Simulation summary

## FeUSe3 (Cmcm)
DFT-r2SCAN results
mean Bader charge (Fe): 1.00 e
mean Bader charge (U): 1.96 e
mean Bader charge (Se): -0.99 e

## Sr$_{3}$MgAl (Cmcm)
DFT-r2SCAN results
mean Bader charge (Sr): 1.08 e
mean Bader charge (Mg): -1.11 e
mean Bader charge (Al): -2.13 e

## Ra$_{3}$Np$_{2}$N$_{6}$ (I4/mmm)
DFT-r2SCAN results
mean Bader charge (Ra): 1.47 e
mean Bader charge (Np): 2.08 e
mean Bader charge (N): -1.43 e

## NaCuPuCl$_{6}$ (P$\bar{3}$1c)
r2SCAN+U+rVV10 results
mean Bader charge (Na): 0.89 e
mean Bader charge (Cu): 0.74 e
mean Bader charge (Pu): 2.25 e
mean Bader charge (Cl): -0.65 e

## Ra$_{2}$LuReO$_{6}$ (Fm$\bar{3}$m)
DFT-r2SCAN results
mean Bader charge (Ra): 1.61 e
mean Bader charge (Lu): 2.16 e
mean Bader charge (Re): 2.53 e
mean Bader charge (O): -1.32 e

## Ba$_{3}$LaRuIrO$_{9}$ (P6$_{3}$mc)
DFT-r2SCAN results
mean Bader charge (Ba): 1.61 e
mean Bader charge (La): 2.07 e
mean Bader charge (Ru): 1.99 e
mean Bader charge (Ir): 1.73 e
mean Bader charge (O): -1.18 e

## CsAg$_{2}$AuS$_{2}$ (C2/m)
r2SCAN+rVV10 results
mean Bader charge (Cs): 0.82 e
mean Bader charge (Ag): 0.27 e
mean Bader charge (Au): -0.05 e
mean Bader charge (S): -0.65 e

## ZrTiCu2Sn4 (P4mm)
DFT-r2SCAN results
mean Bader charge (Zr): 1.37 e
mean Bader charge (Ti): 1.23 e
mean Bader charge (Cu): -0.35 e
mean Bader charge (Sn): -0.47 e

## La3Zn9Ga2 (Immm)
DFT-r2SCAN results
mean Bader charge (La): 1.41 e
mean Bader charge (Zn): -0.38 e
mean Bader charge (Ga): -0.40 e

## Pd$_{8}$InAl$_{2}$ (C2/m)
DFT-r2SCAN results
mean Bader charge (Pd): -0.58 e
mean Bader charge (In): 0.79 e
mean Bader charge (Al): 1.93 e

## Ca2CdSbP (Cmc21)
r2SCAN+rVV10 results
mean Bader charge (Ca): 1.42 e
mean Bader charge (Cd): 0.18 e
mean Bader charge (Sb): -1.36 e
mean Bader charge (P): -1.66 e

## CaCu2In (Pnma)
DFT-r2SCAN results
mean Bader charge (Ca): 1.39 e
mean Bader charge (Cu): -0.60 e
mean Bader charge (In): -0.18 e

## BiCuO3 (Pnma)
DFT-r2SCAN results
mean Bader charge (Bi): 1.95 e
mean Bader charge (Cu): 1.24 e
mean Bader charge (O): -1.06 e

## C$_{17}$H$_{19}$ClN$_{2}$O$_{3}$ (C2)
r2SCAN+rVV10 results
mean Bader charge (C): 0.25 e
mean Bader charge (H): 0.15 e
mean Bader charge (O): -1.20 e
mean Bader charge (N): -1.37 e
mean Bader charge (Cl): -0.78 e

## Sc$_{4}$InSiN$_{2}$ (P$\bar{6}$m2)
DFT-r2SCAN results
mean Bader charge (Sc): 1.62 e
mean Bader charge (In): -1.15 e
mean Bader charge (Si): -1.32 e
mean Bader charge (N): -2.00 e

## KNa$_{3}$Al$_{4}$Ge$_{4}$O$_{16}$ (P2$_{1}$)
DFT-r2SCAN results
mean Bader charge (K): 0.88 e
mean Bader charge (Na): 0.90 e
mean Bader charge (Al): 2.57 e
mean Bader charge (Ge): 2.51 e
mean Bader charge (O): -1.49 e

## Ca$_{3}$Ni$_{7}$Pd$_{2}$ (R$\bar{3}$m)
DFT-r2SCAN results
mean Bader charge (Ca): 1.31 e
mean Bader charge (Ni): -0.40 e
mean Bader charge (Pd): -0.56 e

## Zr$_{3}$Co$_{7}$Ni$_{2}$ (R$\bar{3}$m)
DFT-r2SCAN results
mean Bader charge (Zr): 1.53 e
mean Bader charge (Co): -0.51 e
mean Bader charge (Ni): -0.52 e

## Ti$_{2}$MnCu (P4/mmm)
DFT-r2SCAN results
mean Bader charge (Ti): 1.22 e
mean Bader charge (Mn): -1.27 e
mean Bader charge (Cu): -1.18 e

## rock-salt lead monoselenide (Fm$\bar{3}$m)
r2SCAN+rVV10 results
mean Bader charge (Pb): 0.95 e
mean Bader charge (Se): -0.95 e

## BaCu$_{2}$BSe$_{4}$ (I$\bar{4}$2m)
DFT-r2SCAN results
mean Bader charge (Ba): 1.42 e
mean Bader charge (Cu): 0.46 e
mean Bader charge (B): 0.87 e
mean Bader charge (Se): -0.80 e

## KZnNpO5 (No. 15)
DFT-r2SCAN results
mean Bader charge (K): 0.87 e
mean Bader charge (Zn): 1.39 e
mean Bader charge (Np): 2.96 e
mean Bader charge (O): -1.04 e

## BaPt$_{2}$Al$_{5}$ (Immm)
DFT-r2SCAN results
mean Bader charge (Ba): 1.21 e
mean Bader charge (Pt): -4.20 e
mean Bader charge (Al): 1.44 e

## Sc$_{6}$Si$_{2}$AsSe$_{3}$ (C2/m)
DFT-r2SCAN results
mean Bader charge (Sc): 1.63 e
mean Bader charge (Si): -1.89 e
mean Bader charge (As): -1.76 e
mean Bader charge (Se): -1.41 e

## C8H12Li2N2O13 (P21/m)
r2SCAN+rVV10 results
mean Bader charge (Li): 0.91 e
mean Bader charge (C): 1.19 e
mean Bader charge (O): -1.26 e
mean Bader charge (N): -1.26 e
mean Bader charge (H): 0.63 e

## Y$_{2}$VPt$_{3}$Si$_{4}$ (P$\bar{4}$m2)
DFT-r2SCAN results
mean Bader charge (Y): 1.79 e
mean Bader charge (V): 0.86 e
mean Bader charge (Pt): -2.16 e
mean Bader charge (Si): 0.51 e

## SrCo$_{2}$P$_{4}$ (I4/mmm)
DFT-r2SCAN results
mean Bader charge (Sr): 1.47 e
mean Bader charge (Co): 0.05 e
mean Bader charge (P): -0.39 e

## CaWBO5 (No. 15)
r2SCAN+U results
mean Bader charge (Ca): 1.62 e
mean Bader charge (W): 2.92 e
mean Bader charge (B): 2.43 e
mean Bader charge (O): -1.39 e

## Sc$_{4}$TaIr$_{5}$ (P4/mmm)
DFT-r2SCAN results
mean Bader charge (Sc): 1.63 e
mean Bader charge (Ta): 1.59 e
mean Bader charge (Ir): -1.62 e

## La2TiVO6 (P21/c)
r2SCAN+U results
mean Bader charge (La): 2.13 e
mean Bader charge (Ti): 2.31 e
mean Bader charge (V): 1.61 e
mean Bader charge (O): -1.36 e

## CoNb$_{2}$O$_{6}$ (cobalt(II) niobate) (Pbcn)
r2SCAN+U results
mean Bader charge (Co): 1.49 e
mean Bader charge (Nb): 2.85 e
mean Bader charge (O): -1.20 e

## PuO$_{2}$(SO$_{4}$) (plutonyl(VI) sulfate) (P2$_{1}$/c)
r2SCAN+U results
mean Bader charge (Pu): 2.85 e
mean Bader charge (S): 4.12 e
mean Bader charge (O): -1.16 e